vdW-DF-cx run on FeTa5 (P4/mmm), (110) surface, 4.5 Å film finished: net spin moment = 0.00 μ_B/atom
PBEsol run on Fe2CoNi (Pmmm), (110) surface, 6.1 Å film finished: net spin moment = 1.91 μ_B/atom
r2SCAN run on Cr2AlC (R3m), (11-20) surface, 8.4 Å film (remark: doubtful) finished: net spin moment = 0.74 μ_B/atom
r2SCAN run on IrCo (P-3m1), (10-11) surface, 8.8 Å film finished: net spin moment = 1.15 μ_B/atom